DFT results

We ran r²SCAN on CrNiF6 [R-3, #148] (in the NiMoF6 lattice) and found that its theoretical band gap is 0.40 eV.

We ran TASK on InAg2BSe4 [I-4, #82] and found that its theoretical band gap is 1.56 eV.

When GaIn4P4As [I-4m2, #119] (under an applied pressure of 1 GPa) is calculated with DSH, the theoretical band gap is 1.41 eV.

As measured, unstrained SiC (3C) has a band gap of 2.3 eV (indirect; same value listed for 0 K and room temperature). When SiC [Imm2, #44] ((100) in-plane biaxial strain of +0.8%) is calculated with GW (G0W0@r²SCAN), the theoretical band gap is 1.25 eV.